Formula, Symmetry, Method, Enthalpy of formation [eV per atom]
MnLi14N5, #65, PBE0, -0.38